Calculated properties

## (101) surface of α-cristobalite (SiO2) with 4.9 Cl nm⁻², recoil ejection of Si from the surface, kick along the outward normal to the Si atom, which has 4 Si-O bonds to the surface and lies 3.37 Å below the highest atom, 1.63 nm² cell at 0 K, one trajectory after a recoil of 28.59 eV, the departing fragment being the kicked atoms with any ligands that hung on them, less any that have broken away
r2SCAN molecular dynamics results
surface-normal kinetic energy of the escaping fragment at 3.95 fs: 23.89 eV
surface-normal kinetic energy of the escaping fragment at 8.39 fs: 18.36 eV
surface-normal kinetic energy of the escaping fragment at 13.17 fs: 15.65 eV
surface-normal kinetic energy of the escaping fragment at 17.52 fs: 12.44 eV
surface-normal kinetic energy of the escaping fragment at 23.6 fs: 8.50 eV
surface-normal kinetic energy of the escaping fragment at 31.13 fs: 5.58 eV

## V_O–H complex near the Ge(001)/GeO2 interface, d_int = 0.4 Å (in a-GeO2, from interface #1)
HSE06 hybrid DFT results
remark: one site in one model; not checked against measurements
binding energy of H relative to an interstitial H 5.0 Å into the amorphous GeO2, EF at the valence-band maximum of Ge (positive = bound): 0.38 eV

## antipolar orthorhombic (Pbca) Hf0.5Zr0.5O2 with Se on 1.56% of the anion sites, fully relaxed, single Hf16Zr16O63Se SQS
DFT (PBEsol) results
remark: not checked against measurements
relative energy (polar Pca2_1 phase = 0): -14.4 meV per formula unit

## gas-phase proton-transfer reaction HfI4 + CH3SH → Hf(CH3S)I3 + HI
PBE0-D3(BJ)//ωB97X-D3(BJ) results
remark: the same calculation in ωB97M-V missed its lab check on activation energies
H(TS) − H(separated reactants) at 298 K on the singlet (S = 0) surface: 50.9 kJ/mol

## amorphous phase of In-Ga-Zn-O with 3:1:1 cation stoichiometry, O atom (bonded to 2 In, 1 Ga and 1 Zn at 1.93 to 2.34 Å), pristine structure from quench run 7
r2SCAN meta-GGA results
remark: such values missed their lab check; a learned potential made the glass
¹⁷O NMR quadrupolar coupling parameter C_Q: 2.39 MHz
EFG tensor asymmetry: 0.26

## amorphous phase of In-Ga-Zn-O with 2:3:1 cation stoichiometry, Ga atom (bonded to 5 O at 1.89 to 2.13 Å), pristine structure from quench run 5
HSE06 on r2SCAN geometries results
remark: such values missed their lab check; a learned potential made the glass
C_Q (e²qQ/h) of ⁷¹Ga: 9.3 MHz

## Pd2Si (space group P-62m), C trapped at a vacancy of Si, the lowest of the inequivalent Si sites, C next to 6 Pd, including the vacancy's formation, C taken from CH4 with release of H2, removed Si referred to the pure element
r2SCAN+rVV10 on rescaled r2SCAN geometries results
remark: not checked against measurements
solution energy without ZPE correction: 5.52 eV
heat of solution with the ZPE correction calculated in r2SCAN: 4.91 eV

## beta-Ga2O3 (space group C2/m), Ti on Ga's site next to interstitial H, charge +1, spin 1/2, on the Ga site with 6 O at a mean 2.00 Å, about C1 symmetry, nucleus: Ga with 6 O at 1.92 to 2.13 Å, 3.19 Å from the atom with the most spin
PBEsol on HSE06 geometries results
⁶⁹Ga quadrupole coupling constant: 18.2 MHz
integrated spin magnetization in the atom's Voronoi volume: 0.009 electrons

## TS of the ligand exchange PtHCl(CO)2(g) + SiH4(g) → PtH2(CO)2(g) + SiH3Cl(g), step 1 of 2 on the singlet surface
ωB97X-D3(BJ) results
Si–Cl separation for the bond created by the reaction: 3.13 Å
Mayer bond order for the silicon–chlorine bond established in the course of the reaction: 0.06

## amorphous Ga-Zn mixed oxide with a molar Ga-to-Zn ratio of 1:5, Zn atom (bonded to 5 O; to 4 O without the defect; 2.49 Å from the defect) at interstitial H (charge +1; as a hydroxyl; nearest metals Zn at 2.5 Å, Zn at 2.5 Å, Ga at 2.7 Å, Zn at 2.9 Å and Zn at 3.3 Å)
LAK on r2SCAN geometries results
remark: such values missed their lab check; a learned potential made the glass
⁶⁷Zn quadrupolar coupling constant C_Q: -18.1 MHz

## a single Co adatom at a close-packed step of Ir(100)
r2SCAN+rVV10 results
adatom energy at the step bottom relative to the terrace: -0.246 eV

## baddeleyite (ZrO2), (Mg_Zr + V_O) complex, charge -1, spin 1/2, on the O site with 3 Zr at a mean 2.09 Å, about C1 symmetry, nucleus: Mg with 6 O at 2.04 to 2.36 Å, part of the defect, 4.22 Å from the atom with the most spin
DD-PBE0 on HSE06 geometries results
CQ(²⁵Mg): 7.89 MHz
integrated spin magnetization in the atom's Voronoi volume: 0.052 electrons

## amorphous HfO2 sandwiched between TiN(001) electrodes, added F atom (bonded to 2 Hf at 2.14 Å and 1 Ti at 2.17 Å; 2.0 Å into the amorphous HfO2 from the electrode's outer plane) at F on O's site (2.0 Å into the amorphous HfO2 from the electrode's outer plane) in a stack
PBEsol ΔSCF on r2SCAN geometries results
remark: atoms' shifts narrowly missed their lab check; one small model of the interface; the stack has a lower, rebuilt form; the oxide's binding energies are probably too high
Fermi-level-referenced F 1s binding energy (calibrated with one measured line): 686.82 eV

## Si replacing Cu at the Σ5 [001](210) symmetrical tilt boundary of fcc Cu, silicon at an areal density of one atom per 0.14 nm² of interface, tensile loading normal to the interface at 0 K, no transverse strain allowed, 30-site bicrystal with a minimum width of 3.6 Å and interfaces 12 Å apart
RPBE results
remark: not checked against measurements; a rearranged structure's, as it gave way in part first, so it may depend much on the loading steps; usually a few % past an instability
highest normal stress reached in ideal tensile deformation: 13.6 GPa

## uncovered (111) face of aluminum, C atom (in CH3; bonded to 3 H, and to Al of the surface) of the adsorbed product of the step GaMe3 → GaMe2* + Me*, 0.91 nm⁻² coverage
PBEsol ΔSCF on r2SCAN+rVV10 geometries results
remark: not checked against measurements; the product may have lower forms
work-function-corrected C 1s BE shift (adsorbate-free surface Φ added) relative to C coordinated to 3 H and one Ga in trimethylgallium (TMG) vapor: -2.37 eV

## one H2 molecule on free-standing graphene with a ten-atom hole (two fused rings) whose 8 rim atoms each carry one H
rev-vdW-DF2 on r2SCAN+rVV10 geometries results
remark: r2SCAN+rVV10 missed its lab check on the few such cases measured; partly strain, at r2SCAN+rVV10's lattice constant
energy of the penetration transition state with respect to the free gas: 0.030 eV
ΔE‡ for passage through the sheet from the physisorption well: 0.091 eV

## extra Cl atom at an interstitial site near the amorphous SiO2/amorphous InGaZnO4 interface, 0.1 Å from interface 2 in a-InGaZnO4, bonded to 1 O for q = +1 and to 1 In + 1 Si for q = -1
HSE06 hybrid DFT results
remark: one site in one model; this method missed its lab check; includes rebonding
mass-weighted displacement ΔQ between charge states +1 and -1: 17.8 amu^½ Å

## rutile SnO2 (space group P42/mnm), Sr on Sn's site
DD-RSH-CAM results
remark: this charge state isn't settled
nearest-neighbour Sr–O distance, charge state +4: 2.23 Å
off-centre displacement of the Sr atom at charge +4: 0.96 Å

## abstraction reaction Ti(CH3)Cl3 + NH2 → Ti(CH2)Cl3 + NH3 in the gas phase
transition-state theory with Eckart tunneling on ωB97M-V//ωB97X-D3(BJ) results
remark: not checked against measurements
log10 k at 100 °C (high-pressure limit, k in cm³ molecule⁻¹ s⁻¹): -16.2
log10 k at 200 °C (high-pressure limit, k in cm³ molecule⁻¹ s⁻¹): -15.6
log10 k at 300 °C (high-pressure limit, k in cm³ molecule⁻¹ s⁻¹): -15.2
log10 k at 400 °C (high-pressure limit, k in cm³ molecule⁻¹ s⁻¹): -14.8

## hydroxylated anatase TiO2(001) surface (4.7 terminal OH/nm²), N atom (in C4H12NSi; bonded to 2 C and Si) of the adsorbed product of the step O-H* + SiH2(NEt2)2 → O-SiH2(NEt2)* + HNEt2, 0.78 nm⁻² coverage
r2SCAN ΔSCF on r2SCAN+rVV10 geometries results
remark: not checked against measurements; the real surface's full reconstruction is left out; the product may have lower forms
N 1s ΔEB vs. gas-phase BDEAS N bonded to 2 C and Si: -0.19 eV
initial-state part of the N 1s shift (relative to N bonded to 2 C and Si in gaseous SiH2(NEt2)2): 0.73 eV
final-state (screening) part of the N 1s shift (relative to N bonded to 2 C and Si in gaseous SiH2(NEt2)2): -0.92 eV

## amorphous Ga-Zn oxide (Ga:Zn = 5:1), O atom (of a hydroxyl; neighbours Ga at 2.03 Å (which has 4 O), Ga at 2.10 Å (5 O), Zn at 2.36 Å (5 O); H at 0.981 Å; 0.98 Å from the defect) at interstitial H (charge +1; as a hydroxyl; nearest metals Ga at 2.4 Å, Ga at 2.4 Å, Ga at 2.5 Å, Ga at 2.9 Å and Zn at 3.1 Å)
r2SCAN meta-GGA results
remark: such values missed their lab check; a learned potential made the glass
¹⁷O NMR quadrupolar coupling parameter C_Q: 7.21 MHz
EFG tensor asymmetry: 0.45

## SiO2 on polar-face GaN, Ga dangling bond (backed by three N) (charge 0; spin moment 1 μB; 0.7 Å into the GaN from the interface at the Ga face (0001) of GaN; nearest its centre are Ga at 0.0 Å, N at 2.0 Å and N at 2.0 Å) in a stack
PBEsol on HSE06 geometries results
remark: atoms' shifts narrowly missed their lab check; one small model of the interface
defect-induced chemical shift of the gallium 2p binding energy (initial state, one atom, higher-valued of 2 environments at 3.2 Å from the defect centre): 0.07 eV
defect-induced initial-state Ga 2p core-level shift for one atom 3.3 Å from the defect center: 0.06 eV
defect-induced initial-state O 1s core-level shift for one atom 3.3 Å from the defect center: 0.06 eV
defect-induced initial-state N 1s core-level shift for one atom 3.4 Å from the defect center: 0.03 eV
defect-induced initial-state O 1s core-level shift for one atom 3.4 Å from the defect center: 0.14 eV

## α-Al2O3 (space group R-3c, No. 167), (Ga_Al + Hf_Al) complex, lowest-energy configuration for each charge state
r2SCAN meta-GGA results
remark: not checked against measurements
transition level ε(+/−) measured from the VBM: 5.37 eV
shift per unit pressure of the (+1/-1) defect level measured from the valence band edge, ET − EV: 26 meV/GPa
pressure dependence of the (+1/-1) level depth below EC, d(EC − ET)/dP: 24 meV/GPa

## Ti-alloyed polar Pca2₁ Hf0.5Zr0.5O2 with Ti on 12.5% of cation sites, lattice-matched to the polar phase's (111) plane under -2% biaxial strain, own minimum-energy orientation, cation disorder from a single Hf14Zr14Ti4O64 SQS
r2SCAN meta-GGA results
remark: not checked against measurements
pseudocubic lattice parameter, shortest axis: 4.984 Å
intermediate axis length of the pseudocubic unit cell: 5.009 Å
longest pseudocubic axis: 5.207 Å

## 2% biaxially compression-strained free-standing 2H-MoS2 monolayer carrying a single F adatom
HSE06 hybrid DFT results
remark: such sites, shapes and spins missed their lab check
total spin magnetization for charge state +1: 0.0 μB
nearest-neighbour F–S distance in charge state +1: 1.57 Å
vertical distance of F above the outermost atomic plane, charge +1: 1.41 Å
net Bader charge of F in the +1 charge state: -0.67 e
total spin magnetization for charge state 0: 1 μB
nearest-neighbour F–S distance in charge state 0: 1.82 Å

## gaseous NiCl2(PH3), name: dichloro(phosphine)nickel
binary-encounter-Bethe (BEB) theory on G0W0 levels//ωB97X-D3(BJ) results
remark: not checked against measurements
electron-impact ionisation rate coefficient for Maxwellian electrons at kT = 2 eV: 3.3e-16 m³/s
electron-impact ionisation rate coefficient for Maxwellian electrons at kT = 3 eV: 2.9e-15 m³/s
electron-impact ionisation rate coefficient for Maxwellian electrons at kT = 5 eV: 1.9e-14 m³/s
electron-impact ionisation rate coefficient for Maxwellian electrons at kT = 10 eV: 9.9e-14 m³/s

## GaN (space group P63mc), As on N's site at the perfect basal screw dislocation, Burgers vector 1/3⟨11-20⟩, line along ⟨11-20⟩, core structure: shuffle set, in the middle of a six-membered ring, one defect per 12.7 Å of line
r2SCAN meta-GGA results
shortest interatomic distance to As at the core in charge state 0: 2.31 Å
Löwdin charge on As at the dislocation core in charge state 0: -0.20 e
separation between the most favourable binding site and the centre of the dislocation core in charge state 0: 1.4 Å
ΔV/V (Voronoi) of its most favorable site in the clean core (q = 0): 3.2 %

## the gas-phase insertion ScBr3 + SiHCl → Sc(SiHBrCl)Br2
ωB97X-D3(BJ) results
remark: a species has a lower isomer; the bond is only partly broken in the product
entropy change of the reaction at 298 K and 1 bar: -156.9 J/(mol K)
ΔZPE_rxn: 9.0 kJ/mol

## charge-compensated Al-doped Hf0.75Zr0.25O2, space group Pbcn (No. 60), 6.25% cation-site doping, 1.56% of O sites vacant, fully relaxed, single Hf23Zr7Al2O63 SQS
r2SCAN+rVV10 results
cell volume normalised by the number of cation sites: 35.72 Å3

## solid Dy(hfac)3(C4H6N2)2 (C4H6N2 has SMILES Cn1ccnc1), molecular crystal, space group C2/c, 2 formula units per primitive cell, an ordered model of a disordered crystal
PBE0-D4//rev-vdW-DF2 results
remark: the same calculation in rev-vdW-DF2 missed its lab check on differences between like compounds; melting and decomposition are ignored; this method overstates metal-organics' vapor pressures, on average over tenfold; the volume may be wrong, to judge by measurements; a very soft mode may overstate the entropy and pressure
decadic logarithm of the saturation pressure p_sat in Pa at 25 °C: -1.7
decadic logarithm of the saturation pressure p_sat in Pa at 75 °C: 1.8
decadic logarithm of the saturation pressure p_sat in Pa at 125 °C: 4.4
decadic logarithm of the saturation pressure p_sat in Pa at 175 °C: 6.5
equilibrium sublimation temperature at p = 1 Torr: 353 K

## HfZrO4 (space group Pc, No. 7), point defect N_i, net spin moment: 0 μB for charge +3, 1 μB for charge +2, metastable defect configuration for charge +2
DD-r2SCAN results
remark: one vibration describes it poorly; such values missed their lab check
dimensionless Huang–Rhys coupling constant S for the defect relaxing in charge state +3 from its charge +2 geometry: 35
accepting-mode phonon energy ħΩ for charge state +3, along the +3/+2 configuration coordinate: 54 meV
dimensionless Huang–Rhys coupling constant S for the defect relaxing in charge state +2 from its charge +3 geometry: 100
accepting-mode phonon energy ħΩ for charge state +2, along the +3/+2 configuration coordinate: 39 meV

## ZrO2 in the polar orthorhombic (Pca2₁) phase with anion-site C (1.56%) and compensating vacancies on 1.56% of the O sites, unstressed, Zr32CO62 simulation cell, uniform polarization switching through a tetragonal intermediate structure
DFT-LDA results
remark: not checked against measurements
activation barrier for ferroelectric switching: 13.4 meV per formula unit
energy of the switched state relative to the initial state, with the dopant sites unchanged: -0.1 meV per formula unit
half the switched polarization along c: 48.4 μC cm⁻²